Task: estimate the r²SCAN+rVV10 result for KAuS (Cmcm).
Answer: one-dimensional r.m.s. amplitude of vibration of potassium atoms at 298 K 0.169 Å, one-dimensional r.m.s. amplitude of vibration of gold atoms at 298 K 0.147 Å and one-dimensional r.m.s. amplitude of vibration of sulfur atoms at 298 K 0.160 Å

Task: estimate the r²SCAN+U result for orthorhombic MnLi2Br4 (Cmmm, #65).
Answer: one-dimensional r.m.s. amplitude of vibration of lithium atoms at 298 K 0.198 Å, one-dimensional r.m.s. amplitude of vibration of manganese atoms at 298 K 0.133 Å and one-dimensional r.m.s. amplitude of vibration of bromine atoms at 298 K 0.131 Å

Q: What does r²SCAN give for Rb2Li2GeO4 (P-1)?
A: The one-dimensional r.m.s. amplitude of vibration of rubidium atoms at 298 K is 0.136 Å, the one-dimensional r.m.s. amplitude of vibration of lithium atoms at 298 K is 0.113 Å, the one-dimensional r.m.s. amplitude of vibration of germanium atoms at 298 K is 0.087 Å and the one-dimensional r.m.s. amplitude of vibration of oxygen atoms at 298 K is 0.113 Å.

Q: What does r²SCAN+rVV10 give for orthorhombic CaBa3Se4 (Cmmm, #65)?
A: The one-dimensional r.m.s. amplitude of vibration of barium atoms at 298 K is 0.100 Å, the one-dimensional r.m.s. amplitude of vibration of calcium atoms at 298 K is 0.114 Å and the one-dimensional r.m.s. amplitude of vibration of selenium atoms at 298 K is 0.106 Å.